Calculated properties

HSE06 predicts that B on the Hf site in monoclinic HfO₂ (space group P2₁/c) (charge 0, spin 1/2, about C1 symmetry, nucleus: Hf with 7 O at 2.03 to 2.20 Å, 2.18 Å from the atom with the most spin) (remark: the isotropic part lacks core polarization) has a ¹⁷⁷Hf A-tensor eigenvalue of smallest magnitude of -21.4 MHz, a ¹⁷⁷Hf principal hyperfine coupling constant (middle by magnitude) of -22.8 MHz and a largest-magnitude principal value of the ¹⁷⁷Hf hyperfine tensor of -24.3 MHz.